DFT results

When the reaction O-H* + SiMe3(NC4H8) → O-SiMe2(NC4H8)* + CH4 (first ligand exchange) on α-cristobalite SiO2(101) with 4.9 single silanols per nm² (1.63 nm² cell) is calculated with ωB97M-V//r2SCAN+rVV10 (remark: r2SCAN+rVV10 missed its lab check on barriers), the energy barrier measured from the adsorbed state is 1.93 eV, the apparent activation energy (TS relative to the separated reactants) is 0.91 eV and the reverse activation barrier measured from the adsorbed final state is 2.97 eV.
We ran r2SCAN+rVV10 on the etch step Cl2(g) → Cl (on a further Si) + Cl (on a further Si), with the surface's Si-Si parted (the first reaction of Cl2 near the C-Si back bond of (*Si)2CCl2; once the site has reacted with 1 Cl2; C in place of the reacting Si atom) on Cl/Si(100)-(2×1) with Cl-Si-Si-Cl dimers (1.18 nm² cell) (remark: this method missed its lab check on barriers; another bond may react more easily; includes the strain of a crowded layer) and found that its activation energy E<sub>a</sub> with respect to the adsorbed reactant state is 0.68 eV, its E(TS) − E(separated reactants) is 0.47 eV, its back-reaction barrier is 2.14 eV and its overall activation energy (maximum energy increase from any state to any subsequent state) is 0.68 eV.